[r2SCAN+U+rVV10] CsTlFe2Cl8 in C2/m: volume = 31.8 Å^3/atom
[r²SCAN] monoclinic Pd2AuGa4 in C2/m: average QTAIM charge of Pd = -0.70 e, average QTAIM charge of Au = -0.70 e, average QTAIM charge of Ga = 0.53 e
[r²SCAN] rhombohedral Na2Ca3Ta2O9 in R32: convex hull distance ΔE_hull = 98 meV per atom, cohesive energy per atom = 6.09 eV per atom, calculated density = 4.98 g/cm^3, SOC-corrected formation energy = -2.966 eV per atom
[r2SCAN+rVV10 shifted to the HSE06 gap] SmBr3 in Cmcm: refractive index along the a axis at 589 nm = 2.18, index of refraction along b at a wavelength of 589 nm = 2.06, n_c(589 nm) = 2.14
[r²SCAN] GaTaO4 in Cmmm: bulk modulus = 219 GPa
[r2SCAN+U] monoclinic Mg4NiO5 in C2/m: CBM effective mass = 5.60 mₑ
[r²SCAN] BaIn2P2 in R-3m: non-SOC r2SCAN band gap = 0.49 eV
[HSE06] C3H6IN3S2 in C2/c: calculated min. direct gap = 3.47 eV, calculated band gap with SOC = 3.26 eV, calculated smallest same-k valence-to-conduction gap with SOC = 3.28 eV
[r2SCAN+rVV10] monoclinic K3Sc2SbTe6 in C2/m: a-axis hole mass m_h,a = 0.62 mₑ, hole effective mass along b = 0.74 mₑ, m_h* (⊥ ab plane) = 14 mₑ
[r²SCAN] tetragonal LaIrPtSn2 in P4/nmm: R at λ = 450 nm = 39 %, R at λ = 550 nm = 44 %, R at λ = 633 nm = 52 %, R at λ = 650 nm = 54 %
[r2SCAN+rVV10] C15H22AlNO in P-1: n(C 2p) per atom summed over filled states = 3.0, occupied C 2p band center relative to the valence band maximum = -4.03 eV, n(O 2p) per atom summed over filled states = 4.4, occupied O 2p band center relative to the valence band maximum = -4.98 eV
[r²SCAN] ScFe4B in P6/mmm: average atomic basin volume of scandium from Bader analysis = 11.0 Å3, average atomic basin volume of iron from Bader analysis = 13.4 Å3, average atomic basin volume of boron from Bader analysis = 9.5 Å3
[r²SCAN] orthorhombic Y3In in Immm: imaginary part of the interband dielectric function at 0.5 eV = 51, imaginary part of the interband dielectric function at 0.75 eV = 45, imaginary part of the interband dielectric function at 1 eV = 28, imaginary part of the interband dielectric function at 1.25 eV = 19, imaginary part of the interband dielectric function at 1.5 eV = 17, imaginary part of the interband dielectric function at 2 eV = 18
[r²SCAN] tetragonal ZrTi2PdN in P4/mmm: volume = 14.9 Å^3/atom
[r²SCAN] MgAg6Al3 in P21/m: ω_p = 6.11 eV, Fermi-surface rms average of v_F = 10.4 ×10⁵ m/s, ρλ = 14.3 ×10⁻¹⁶ Ω m², lowest Drude plasma frequency = 5.23 eV, ħω_p (max) = 6.65 eV, ρλ along the most favorable axis = 12.7 ×10⁻¹⁶ Ω m²
[r2SCAN+rVV10] rhombohedral ThPuBr6 in R-3: valence band effective density of states N_v at 300 K = 1.5e+21 cm⁻³, valence-band separation E_v1 − E_v2 within the VBM spin channel = 0.00 eV